{"formula": "hexagonal ScRuSi", "xc": "r2SCAN meta-GGA", "F_vib including zero-point energy at 50 K [meV/atom]": 46, "F_vib including zero-point energy at 100 K [meV/atom]": 45, "F_vib including zero-point energy at 200 K [meV/atom]": 34, "F_vib including zero-point energy at 298 K [meV/atom]": 13, "F_vib including zero-point energy at 600 K [meV/atom]": -90, "F_vib including zero-point energy at 1000 K [meV/atom]": -284}